amorphous InGaZnO_x (In/Ga/Zn molar ratio 4/1/1), Ga atom (bonded to 4 O at 1.83 to 1.89 Å), defect-free, quenched sample 3 / LAK on r2SCAN geometries (remark: such values missed their lab check; a learned potential made the glass) / C_Q(⁷¹Ga) -9.0 MHz
amorphous Ga-Zn oxide (Ga:Zn = 1:1), Ga atom (bonded to 4 O; 3.44 Å from the defect) at an O vacancy holding one H (charge -1; as H on metal; the missing O was bonded to 2 Ga and 2 Zn; nearest metals Zn at 1.9 Å, Ga at 2.1 Å, Ga at 2.1 Å, Zn at 2.2 Å and Zn at 3.2 Å) / LAK on r2SCAN geometries (remark: such values missed their lab check; a learned potential made the glass; metals trap two of the electrons, and in HSE06 such forms are almost never as stable as charge +1) / C_Q(⁷¹Ga) 16.0 MHz
amorphous InGaZnO_x (In/Ga/Zn molar ratio 1/4/1), Ga atom (bonded to 4 O; 3.35 Å from the defect) at interstitial H (charge +1; as a hydroxyl; nearest metals Ga at 2.5 Å, Zn at 2.5 Å, In at 3.0 Å, Ga at 3.4 Å and In at 3.4 Å) / HSE06 on r2SCAN geometries (remark: such values missed their lab check; a learned potential made the glass) / C_Q(⁷¹Ga) 20.3 MHz
amorphous InGaZnO_x (In/Ga/Zn molar ratio 1/3/2), Ga atom (bonded to 5 O; 3.11 Å from the defect) at an O vacancy holding one H (charge +1; as H on metal; the missing O was bonded to 3 Ga; nearest metals Ga at 1.7 Å, Ga at 1.9 Å, Ga at 2.0 Å, Zn at 3.5 Å and Zn at 3.5 Å) / LAK on r2SCAN geometries (remark: such values missed their lab check; a learned potential made the glass) / C_Q(⁷¹Ga) 31.8 MHz